DFT results

| compound | symmetry | experiment | method | result |
|---|---|---|---|---|
| monoclinic ordered In0.5Al0.5S | P21/c, #14 | - | r2SCAN+rVV10 | density 3.38 g/cm³; energy above competing phases 109 meV/atom; cohesive energy 4.04 eV/atom |
| BaCaF4 | R-3m | - | r2SCAN | density 4.23 g/cm³; energy above competing phases 61 meV/atom; cohesive energy 5.43 eV/atom |
| tetragonal EuGa2Al2 | I4/mmm, #139 | - | r2SCAN | density 5.75 g/cm³; energy above competing phases -48 meV/atom; cohesive energy 3.50 eV/atom; states at Fermi level 0.29 per eV per atom |
| orthorhombic MgCuAl2 | Cmcm, #63 | - | r2SCAN | density 3.63 g/cm³; energy above competing phases -27 meV/atom; cohesive energy 3.39 eV/atom; states at Fermi level 0.27 per eV per atom |
| monoclinic TiTeSe4 | C2/m, #12 | - | optB86b-vdW | density 5.29 g/cm³; states at Fermi level 0.081 per eV per atom |
| epsilon-zinc(II) hydroxide | - | density 3.05 g/cm³ (288 to 298 K) | r2SCAN+rVV10 | density 3.21 g/cm³; energy above competing phases 8 meV/atom; cohesive energy 3.71 eV/atom |
| SrRu2Si2 | I4/mmm | - | PBE | density 6.22 g/cm³; energy above competing phases -155 meV/atom; cohesive energy 5.51 eV/atom; states at Fermi level 0.39 per eV per atom |
| orthorhombic V2BN | Cmcm, #63 | - | r2SCAN+rVV10 | density 6.04 g/cm³; energy above competing phases 45 meV/atom; cohesive energy 6.38 eV/atom; states at Fermi level 0.46 per eV per atom |
| Ba2ZnAs2 | Ibam | - | r2SCAN+rVV10 | density 5.39 g/cm³; energy above competing phases -57 meV/atom; cohesive energy 3.62 eV/atom |
| rhombohedral Pa3O4N2Br | R-3m, #166 | - | PBE | density 9.35 g/cm³; energy above competing phases -41 meV/atom; cohesive energy 7.31 eV/atom |
| tetragonal RhAsO4 | I41md, #109 | - | r2SCAN+rVV10 | density 6.75 g/cm³; energy above competing phases -15 meV/atom; cohesive energy 4.56 eV/atom |
| hexagonal La2Cu3As3 | P6322, #182 | - | r2SCAN | density 6.22 g/cm³; energy above competing phases 181 meV/atom; cohesive energy 4.30 eV/atom |
| orthorhombic Ba2ScO2(BO3) | Pnma, #62 | - | r2SCAN | density 5.41 g/cm³; energy above competing phases 40 meV/atom; cohesive energy 6.38 eV/atom |
| orthorhombic tin(II) telluride (SnTe) | Pnma, #62 | SnTe (Fm-3m): density 6.5 g/cm³, cohesive energy 568 kJ/mol (heats of formation) | r2SCAN+rVV10 | density 6.35 g/cm³; energy above competing phases 13 meV/atom; cohesive energy 3.26 eV/atom |
| MoGeSi | P4/nmm | - | r2SCAN | density 7.66 g/cm³; cohesive energy 5.00 eV/atom; states at Fermi level 0.079 per eV per atom |
| orthorhombic Ba2HgO2Cl2 | Cmce, #64 | - | r2SCAN | density 5.73 g/cm³; energy above competing phases 84 meV/atom; cohesive energy 4.08 eV/atom |
| rhombohedral ordered K0.2Na0.8Cl | R-3m, #166 | - | r2SCAN | density 2.16 g/cm³; energy above competing phases 12 meV/atom; cohesive energy 3.28 eV/atom |
| orthorhombic SrSbF5 | Pbcm, #57 | - | r2SCAN | density 4.66 g/cm³; energy above competing phases -32 meV/atom; cohesive energy 4.52 eV/atom |
| NiAs-type IrTe | - | - | PBE | density 12.82 g/cm³; energy above competing phases 311 meV/atom; cohesive energy 4.77 eV/atom; states at Fermi level 0.54 per eV per atom |
| hexagonal Li2Ba2P | P63/mmc, #194 | - | r2SCAN | density 2.83 g/cm³; cohesive energy 2.65 eV/atom; states at Fermi level 0.379 per eV per atom |
| tetragonal ReRh2Ir | P4mm, #99 | - | r2SCAN | density 17.25 g/cm³; energy above competing phases 83 meV/atom; cohesive energy 6.48 eV/atom; states at Fermi level 1.07 per eV per atom |
| CuCr2O7 | Cmcm | - | r2SCAN+U | density 2.97 g/cm³; energy above competing phases 14 meV/atom |
| monoclinic Ca2Ag3TaO6 | C2/m, #12 | - | r2SCAN | density 6.16 g/cm³; energy above competing phases -4 meV/atom; cohesive energy 5.30 eV/atom |
| BaAu | Cmcm | - | PBE | density 8.06 g/cm³; cohesive energy 3.21 eV/atom; states at Fermi level 0.73 per eV per atom |